| Formula | System | Method | Remark | Result |
|---|---|---|---|---|
| Si-O hydrolysis of SiF3-OGa(OH)2(H2O)(aq) by H2O (Ga silicate cluster) | associative reaction in pure water with 3 more waters included explicitly | r²SCAN-D4/SMD//B3LYP-D4 | this method missed its lab check; the change with temperature is unreliable; the metal has fewer neighbors than in many solids, so may react far more easily than its film; the metal may hold too few waters; forms with a further bridge, which can be much lower, were left out | log10 of the Eyring rate constant per bond (s⁻¹) in pure water at 80 °C 7.2; log10 of the Eyring rate constant per bond (s⁻¹) in pure water at 160 °C 8.2 |
| aqueous cleavage of the Si-Si bond of SiF3-SiH2BH3⁻ (a cluster model of boron-doped silicon) by F⁻ | 3 additional explicit water molecules, 1 M etchant, associative mechanism | ωB97M-V/C-PCM//B3LYP-D4 | this method missed its lab check; the change with temperature is unreliable; continuum solvation is poor at so high a charge; a lower path may exist | log10 of the Eyring rate constant per bond (s⁻¹) at 80 °C and 1 M etchant -8.1 |